Calculated properties

MnFe2Ni3 (space group C2/m), -2% uniaxial strain along [100]
functional: DFT-PBEsol
atomic volume: 10.6 Å³/atom